trigonal Ga8Se5S3 in P3m1 was studied in r²SCAN+D3(BJ), where its formation energy equals -0.73 eV per atom.

tetragonal Sc2Ni9Ga in P4/mmm (biaxially strained by -1.2% in the (001) plane) was studied in DFT-r2SCAN, where its density of states within about 0.4 eV of the Fermi level equals 0.613 states/eV per atom, its spin polarisation near the Fermi level equals -53.97 % and its largest spin moment on one atom equals 0.407 μB.

Ti3V3MoCo in R-3 was studied in DFT-r2SCAN, where its density of states within about 0.4 eV of the Fermi level equals 1.091 states/eV per atom.

Within HSEsol, scheelite-type lead tungstate in I41/a is found to have a calculated band gap of 4.44 eV. Measurements on it find a band gap of 3.9 eV (scheelite).

trigonal V4TiSSe9 in P3m1 was studied in rVV10 (remark: without LO-TO splitting), where its highest zone-center phonon frequency equals 360 cm⁻¹.

hexagonal bismuth monotelluride (BiTe) in P63/mmc was studied in optB86b-vdW (remark: doubtful: it includes the strain energy of another functional's geometry), where its energy relative to the rocksalt structure equals 48.01 meV/atom.

Within DFT-PBEsol, trigonal Ca2SbI in P3m1 (remark: without LO-TO splitting) is found to have a highest zone-center phonon frequency of 212 cm⁻¹.

orthorhombic Co5Fe3 in Cmmm was studied in DFT-PBEsol, where its formation energy equals 0.01 eV per atom.